Simulation summary

Compound; Space group; Method; Remark; Energy relative to the composition-weighted average of Bi2Te3 and Sb2Te3 in their R3m forms [meV atom⁻¹]
BiSbTe3; Cm, monoclinic; r2SCAN+rVV10; doubtful: it includes the strain energy of another functional's geometry; 0.879